Q: What does r2SCAN+rVV10 give for the reaction P=O + HCl → P(Cl)-OH of one molecule with one P=O bond in Si32P4O74 model of phosphosilicate glass with one phosphorus atom per eight silicon atoms (at one 1.45 Å bond picked for a low transition state and for a low product, with the attacked P bonded to 4 O, and the double bond's O to 1 P, at the transition state) (remark: the glass is a bond-switching model; a higher saddle may lie on the way)?
A: The net Bader charge of the phosphorus atom under attack is 3.76 e, the AIM charge on the O of the double bond is -1.42 e, the partial charge (Bader) on the molecule's Cl is -0.70 e and the net Bader charge on the transferring H is 0.67 e.